Calculated properties

[HSE06] Hf2CoCu3Al2 (#156): DOS within ~0.2 eV of EF = 0.405 states/eV per atom
[HSE06] Mo6AlSi (#123), on the lattice of Fe6AlSi (remark: doubtful: it relaxed to a cell whose proportions differ from the given one's by over 8%): DOS within ~0.2 eV of EF = 0.564 states/eV per atom
[r2SCAN] hexagonal MnFeGe, +1% uniaxial strain along [1-100]: DOS within ~0.2 eV of EF = 0.379 states/eV per atom, degree of spin polarisation around EF = 6.19 %, largest local spin magnetic moment μ_spin = 3.451 Bohr magnetons, E(ε) − E(0) = -48.06 meV/atom, uniaxial stress (tension positive) = -0.179 GPa
[PBEsol] Sc2RhCu (#225): DOS within ~0.2 eV of EF = 0.656 states/eV per atom, ⟨vF⟩ = 5.294 10⁵ m/s, G_VRH = 44.05 GPa, polycrystalline Young's modulus (Hill) = 118.1 GPa, elastic tensor component C11 = 169.5 GPa, elastic tensor component C12 = 100.7 GPa
[vdW-DF2] Ti2PdNi3Al2 (P3m1), -1% uniaxial strain along [1-100]: DOS within ~0.2 eV of EF = 0.746 states/eV per atom
[HSE06] dizirconium silicide (#140), +0.75% uniaxial strain along [001]: DOS within ~0.2 eV of EF = 0.281 states/eV per atom
[vdW-DF-cx] Sc4PtAu2Ga (#166): DOS within ~0.2 eV of EF = 0.692 states/eV per atom
[r2SCAN] La2SbO2 (#139), on the lattice of Y2SbO2: DOS within ~0.2 eV of EF = 0.154 states/eV per atom
[AM05] HfZrIr6B (F-43m), +3% biaxial strain in the (001) plane: DOS within ~0.2 eV of EF = 0.424 states/eV per atom
[PBEsol] Hf4ZrC4 (#87): DOS within ~0.2 eV of EF = 0.253 states/eV per atom
[LDA] TiTaNiCu2 (#129), -2.4% biaxial strain in the (110) plane: DOS within ~0.2 eV of EF = 0.577 states/eV per atom
[LDA] Zr2Ru6C (#225): DOS within ~0.2 eV of EF = 0.886 states/eV per atom
[HSE06] LaYAl2 (#225): DOS within ~0.2 eV of EF = 0.250 states/eV per atom
[LDA] Ce2CuO4 (#139): DOS within ~0.2 eV of EF = 1.573 states/eV per atom, degree of spin polarisation around EF = 74.56 %, largest local spin magnetic moment μ_spin = 0.567 Bohr magnetons
[TASK] hexagonal Ti3Sn, +2% biaxial strain in the (0001) plane, other dimensions held (remark: doubtful: the average over energy may be far from the value at the Fermi level itself, and can even change the other way): DOS within ~0.2 eV of EF = 1.004 states/eV per atom
[BEEF-vdW] Mn7Ni (Pmmm) (remark: doubtful): DOS within ~0.2 eV of EF = 1.408 states/eV per atom, degree of spin polarisation around EF = 10.80 %, largest local spin magnetic moment μ_spin = 0.763 Bohr magnetons
[PBEsol] Hf3MoN3 (#160): DOS within ~0.2 eV of EF = 0.742 states/eV per atom
[r2SCAN] Nb8Mo (#139): DOS within ~0.2 eV of EF = 1.238 states/eV per atom, G_VRH = 22.05 GPa, polycrystalline Young's modulus (Hill) = 63.60 GPa, elastic tensor component C11 = 268.4 GPa, elastic tensor component C12 = 139.4 GPa, elastic tensor component C13 = 142.2 GPa
[HSEsol] Co2NiSn (#123): DOS within ~0.2 eV of EF = 0.309 states/eV per atom, degree of spin polarisation around EF = 0.68 %, largest local spin magnetic moment μ_spin = 1.903 Bohr magnetons
[r2SCAN] Zr2MnIn (#123), at 7.5 GPa: DOS within ~0.2 eV of EF = 0.929 states/eV per atom, ⟨vF⟩ = 3.517 10⁵ m/s, degree of spin polarisation around EF = 0.33 %, largest local spin magnetic moment μ_spin = 3.736 Bohr magnetons
[r2SCAN] Ca2Au2Ag3 (#12): DOS within ~0.2 eV of EF = 0.284 states/eV per atom
[PBEsol] Ir5Pd (#164): DOS within ~0.2 eV of EF = 1.013 states/eV per atom
[GW (G0W0@PBEsol)] B2 MoW (Pm-3m): DOS within ~0.2 eV of EF = 0.530 states/eV per atom, ⟨vF⟩ = 6.534 10⁵ m/s
[LDA] VReSe3Te (Pm): DOS within ~0.2 eV of EF = 0.446 states/eV per atom
[r2SCAN] PtFe4Ni3 (C2), +3% uniaxial strain along [100]: DOS within ~0.2 eV of EF = 0.763 states/eV per atom, degree of spin polarisation around EF = -65.81 %, largest local spin magnetic moment μ_spin = 3.011 Bohr magnetons
[r2SCAN] Pb2BiTaO6 (#123): DOS within ~0.2 eV of EF = 0.160 states/eV per atom
[optB88-vdW] Ru4Ga (I4/m): DOS within ~0.2 eV of EF = 1.218 states/eV per atom
[PBEsol] Y2Zn2Co (#71), at 15 GPa: DOS within ~0.2 eV of EF = 0.586 states/eV per atom
[HSE06] HfFe3PtNi (#25), at 2.5 GPa: DOS within ~0.2 eV of EF = 0.346 states/eV per atom, degree of spin polarisation around EF = -13.27 %, largest local spin magnetic moment μ_spin = 3.321 Bohr magnetons
[HSE06] tetragonal MnRh2Sb: DOS within ~0.2 eV of EF = 0.256 states/eV per atom, degree of spin polarisation around EF = 15.83 %, largest local spin magnetic moment μ_spin = 4.296 Bohr magnetons
[OFR2] RuAgCu2 (#10), +3.6% biaxial strain in the (001) plane: DOS within ~0.2 eV of EF = 0.555 states/eV per atom, ⟨vF⟩ = 4.365 10⁵ m/s, E(ε) − E(0) = 35.96 meV/atom, average of the two in-plane principal stresses (tension taken as positive) = 10.83 GPa
[MS0] ZrVSb (#139): DOS within ~0.2 eV of EF = 0.574 states/eV per atom